## O₈Si₂SnZr (I-4m2)
SevenNet-l3i5 (machine-learned potential) results
bulk modulus: 194 GPa

## Mg₆SSe₅ (P3m1)
DFT-PBEsol results
bulk modulus: 49 GPa

## N₂SiZn (R3m)
vdW-DF-C09 results
bulk modulus: 177 GPa

## Pd₂Si (Pnma)
SevenNet-0 (machine-learned potential) results
bulk modulus: 168 GPa

## Br₆PbTi (P312)
rev-vdW-DF2 results
bulk modulus: 11 GPa

## HfZrN2 (P-3m1)
SevenNet-0 (machine-learned potential) results
bulk modulus: 260 GPa

## B₃Pt₄ (C2/c)
PET-OMat-S (machine-learned potential) results
bulk modulus: 203 GPa

## N₃Sc₂Y (C2/m)
PET-OMat-S (machine-learned potential) results
bulk modulus: 176 GPa

## AsSc (Fm-3m), at the lattice parameters of YAs
DFT (r2SCAN) results
bulk modulus: 40 GPa

## InN₆Sc₂Y₃ (Cm)
PET-OMat-S (machine-learned potential) results
bulk modulus: 165 GPa

## delafossite CuInO₂
DFT-PBEsol results
bulk modulus: 135 GPa

## Al₂CuRh (P4/mmm)
DFT-PBE results
bulk modulus: 149 GPa

## InS (P6₃/mmc)
r2SCAN+rVV10+SOC results
bulk modulus: 32 GPa

## Zn4S2SeTe (P3m1)
Stillinger-Weber (force field) results
bulk modulus: 98 GPa

## Mn₂O₄Sr (C2/c)
DFT-PBE results
bulk modulus: 106 GPa

## VWN2 (P-3m1)
DFT-PBEsol results
bulk modulus: 381 GPa